Simulation summary

[r2SCAN+rVV10] AlMe2(OiPr) adsorbed on Si0.5Ge0.5(100), with OH on each dimer's Si and H on its Ge, on alternate sides of the row, coverage 0.82 per nm², intact (remark: not checked against measurements; one random arrangement of the alloy; counts from the monomer, though the vapour can be largely dimers; at best metastable, as a reacted form is lower in r2SCAN+rVV10): energy of adsorption, negative when adsorption is favorable = -1.53 eV
[rev-vdW-DF2//r2SCAN+rVV10] hydroxylated monoclinic ZrO₂(-111) (4.5 bridging OH per nm²) with adsorbed CF₃, undissociated, 0.75 molecules/nm² (remark: not checked against measurements; the gap nearly closes, so it's sensitive to the cell and method; a bond of the surface opens): energy of adsorption, negative when adsorption is favorable = -1.14 eV